When WMo₃VC₅ [Amm2] (+2% [001] uniaxial strain) is calculated with DFT (r2SCAN), the cell length a is 2.795 Å, the b lattice parameter is 2.884 Å, the unit-cell edge length c is 25.54 Å, the calculated density is 9.397 g/cm³, the avg. NN distance rNN is 2.181 Å and the shortest W–X distance (X in the first shell) is 2.186 Å. When C₉H₉NO₂ [P1̄] is calculated with HSE06+D3, the cell length a is 7.354 Å, the b lattice parameter is 8.064 Å, the unit-cell edge length c is 8.227 Å, the calculated density is 1.438 g/cm³, the avg. NN distance rNN is 1.132 Å and the shortest N–X distance (X in the first shell) is 1.011 Å. We ran DFT (r2SCAN) on B20 CoGe and found that its cell length a is 4.579 Å, its calculated density is 9.104 g/cm³, its avg. NN distance rNN is 2.356 Å, its shortest Ge–X distance (X in the first shell) is 2.356 Å and its longest Ge–X distance (X = first-shell neighbor) is 2.841 Å. When CoGe (P213) is measured, a = 4.637 Å (FeSi type (B20)). When CoGe (Ni3Sn4 type, C2/m) is measured, the density is 8.24 g/cm³ (pycnometric). When C₈H₂I₄O₄ [C2/m] (at p = 4.5 GPa) is calculated with HSE06+D3, the cell length a is 7.525 Å, the b lattice parameter is 11.53 Å, the unit-cell edge length c is 6.315 Å, the calculated density is 4.070 g/cm³, the avg. NN distance rNN is 1.414 Å and the average distance from the I site to the atoms in its nearest-neighbour shell is 2.049 Å. We ran DFT (r2SCAN) on B₄PAsBiSb [Pm] and found that its cell length a is 6.153 Å, its b lattice parameter is 3.552 Å, its unit-cell edge length c is 11.83 Å, its calculated density is 6.257 g/cm³, its avg. NN distance rNN is 2.084 Å and its β (conventional cell) is 100.0 deg. When CaBi2TiO6 [R3] (at 16 GPa) is calculated with hybrid DFT (HSE06), the cell length a is 5.662 Å, the unit-cell edge length c is 13.28 Å, the calculated density is 8.131 g/cm³, the avg. NN distance rNN is 2.018 Å, the shortest O–X distance (X in the first shell) is 1.872 Å and the longest O–X distance (X = first-shell neighbor) is 2.287 Å. We ran DFT (r2SCAN) on Nb₄MoSi₃C₈ [P3m1] and found that its cell length a is 3.222 Å, its unit-cell edge length c is 22.41 Å, its calculated density is 5.340 g/cm³, its avg. NN distance rNN is 1.981 Å, its shortest Si–X distance (X in the first shell) is 1.913 Å and its longest Si–X distance (X = first-shell neighbor) is 1.946 Å. We ran r2SCAN+rVV10 on 2H-WTe₂ (at p = 1 GPa) and found that its cell length a is 3.529 Å, its unit-cell edge length c is 14.01 Å, its calculated density is 9.651 g/cm³, its avg. NN distance rNN is 2.721 Å, its shortest W–X distance (X in the first shell) is 2.721 Å and its longest W–X distance (X = first-shell neighbor) is 2.721 Å. When WTe2 (orthorhombic, Pmn21) at ambient pressure is measured, the density is 9.43 g/cm³ (298 K).